DFT results

Crystal  Symmetry  System  Functional  Maximum dynamically screened moment of a d shell in the paramagnetic state [Bohr magnetons]  Largest instantaneous d-shell magnetic moment [Bohr magnetons]
CrIn<sub>2</sub>Se<sub>4</sub>  Imma  neutral point defect In<sub>Cr</sub>, 28-atom cell  PBEsol+DMFT  4.268  4.357